Calculated properties

| Formula | Space group | Theory | Shear modulus [GPa] | Young's modulus [GPa] |
|---|---|---|---|---|
| CuGeTeO6 | C2 | r²SCAN | 50 | 133 |
| CuMg(OH)4 | P-1 | r2SCAN+U+rVV10 | 19 | 48 |
| TiMgN2 | R-3m | r2SCAN+rVV10 | 174 | 413 |
| MoSc2Si2 | P4/mbm | PBEsol | 93 | 226 |
| Pt5Y3Se | Pmmn | r²SCAN | 35 | 97 |
| B3AsP2 | Cc | r²SCAN | 161 | 361 |
| Ti3Ni | P42/nbc | r²SCAN | 29 | 81 |
| TaWN | P4/nmm | r2SCAN+rVV10 | 197 | 496 |
| Sc2HfSiO4(AsO4)2 | Imma | r²SCAN | 86 | 222 |
| MgTa2O6 | Pbcn | r²SCAN | 86 | 222 |
| Au2TaTi2N2 | P63/mmc | r²SCAN | 72 | 195 |
| Sc2NaS3 | P63/mmc | r²SCAN | 39 | 98 |
| Sr3Li2B26 | Pbam | r²SCAN | 116 | 277 |
| IrMgBa | P4/nmm | r2SCAN+rVV10 | 23 | 59 |
| PtIr2Rh2Os | P4mm | r²SCAN | 181 | 458 |
| Rh2NiO4 | Imma | r2SCAN+U | 52 | 143 |
| ScCu2YS4 | Pm | r²SCAN | 39 | 101 |
| Pd6AuAl | C2/m | r²SCAN | 42 | 117 |
| GaCoSc | Pnma | r²SCAN | 47 | 121 |
| Al12Ru4Zr3 | Cmcm | r²SCAN | 93 | 232 |
| Zr2Hf2RbN5 | P63/mmc | r²SCAN | 97 | 245 |
| ScK2Te2 | P-3m1 | r2SCAN+rVV10 | 7 | 17 |
| MoSc2C2Cl | P63/mmc | r²SCAN | 82 | 205 |
| ilmenite-type VCuO3 | R-3 | r2SCAN+U | 31 | 86 |
| C1b SnAuMn | - | r²SCAN | 29 | 78 |
| Sn3Zn2CdN6 | Pc | r2SCAN+rVV10 | 62 | 162 |
| Fe8TiO14 | R3 | r2SCAN+U | 86 | 225 |
| Hf2Te | P4/nmm | r2SCAN+rVV10 | 39 | 93 |
| BaGe2 | Pnma | r²SCAN | 19 | 48 |
| AlMg2AgSe4 | I-42m | r2SCAN+rVV10 | 17 | 47 |
| InTi2N MAX phase | - | r²SCAN | 97 | 239 |
| Ir4Sc4Ba | P4/nmm | r²SCAN | 39 | 93 |